In₄BP₃Sb₂ [Cm]; PET-MAD-S 1.6+D3(BJ) (machine-learned potential); shear modulus (Hill average): 32.87 GPa; Young's modulus (Hill average): 84.44 GPa; highest zone-centre vibration of the computed cell: 647.0 cm⁻¹; Poisson's ratio (Hill average): 0.284; Vickers hardness (empirical estimate): 4.964 GPa; longitudinal speed of sound in a polycrystal: 4.520 km/s
BaSrNF [R3m]; GGA-PBEsol; shear modulus (Hill average): 17.60 GPa; Young's modulus (Hill average): 47.27 GPa; elastic constant C11: 104.1 GPa; elastic constant C12: 38.58 GPa; elastic constant C13: 17.95 GPa
BaIn₂PbO₆ [R-3]; MACE-MPA-0 (machine-learned potential); shear modulus (Hill average): 30.50 GPa; Young's modulus (Hill average): 80.51 GPa; elastic constant C11: 160.0 GPa; elastic constant C12: 66.85 GPa; elastic constant C13: 32.33 GPa; elastic constant C33: 109.9 GPa
FrFeF₆ [R-3]; HISS; shear modulus (Hill average): 4.73 GPa; Young's modulus (Hill average): 11.32 GPa; elastic constant C11: 12.21 GPa; elastic constant C12: 0.25 GPa; elastic constant C13: 2.70 GPa; elastic constant C33: 24.54 GPa